Compound; Case; Method; Remark; Result
clean (001)-oriented C54 TiSi₂ surface; "surface Si atom (bonded to Ti and 2 Si, and to F and N of the adsorbate; 0.7 Å above the adsorbate-free surface's top heavy atom) beside reacted NF3 (split into N (on Si and Ti), F (on Si) and 2 × F (on Ti)), adsorbed at an areal density of 0.64/nm²"; r2SCAN ΔSCF on r2SCAN+rVV10 geometries; "its lab check passed, but had no case like this; the thin slab distorts; the surface is metastable, as it has a lower form; other products may be lower"; "E_B(Si 2p3/2) (E_F = 0, calibrated to one experimental line) 100.95 eV; binding energy offset of the silicon 2p3/2 photoemission peak from the substrate's own peak 1.98 eV; Si 2p3/2 initial-state shift vs. the substrate line 1.43 eV; final-state contribution to the Si 2p3/2 core-level shift relative to the substrate peak 0.55 eV"
low-cristobalite SiO₂ (101) facet terminated by single silanols at 4.9/nm²; "surface Si atom (bonded to 3 O, and to O of the adsorbate; 1.4 Å below the adsorbate-free surface's top heavy atom) beside the adsorbed product of the step OH* + MeSO3H → O3SMe* + H2O, adsorbed at an areal density of 0.61/nm²"; HSE06 ΔSCF on r2SCAN+rVV10 geometries; "its lab check passed, but had no case like this; the product may have lower forms"; "Si 2p3/2 BE (vs. E_vac of the adsorbate-free surface, one-point calibration to experiment) 109.14 eV; binding energy offset of the silicon 2p3/2 photoemission peak from the substrate's own peak 0.45 eV"